Q: What does r2SCAN give for Mg2CdHgSe4 in Cm?
A: The cell volume per atom is 27.7 Å3/atom.

Task: estimate the PBEsol result for Cd$_{2}$ZnHg$_{3}$S$_{3}$Se$_{3}$ in No. 8.
Answer: cell volume per atom 25.8 Å3/atom

Q: What does r2SCAN+rVV10 give for Y$_{4}$PdNi intermetallic in No. 15?
A: The cell volume per atom is 25.2 Å3/atom.

Q: What does PBEsol give for ScVO3 in Pnma?
A: The cell volume per atom is 9.9 Å3/atom.

Task: estimate the EAM (force field) result for TaAu5 in P4/mmm (remark: doubtful: it relaxed to a cell whose proportions differ from the given one's by over 8%).
Answer: cell volume per atom 17.3 Å3/atom

Q: What does PET-OMat-S (machine-learned potential) give for Ca2SnTe3 in Immm?
A: The cell volume per atom is 33.1 Å3/atom.

Task: estimate the rev-vdW-DF2 result for BiSbSe$_{2}$Te in No. 160.
Answer: cell volume per atom 29.8 Å3/atom

Q: What does MACE-MPA-0 (machine-learned potential) give for titanium vanadium sulfide (TiV$_{3}$S$_{8}$) in No. 71?
A: The cell volume per atom is 17.8 Å3/atom.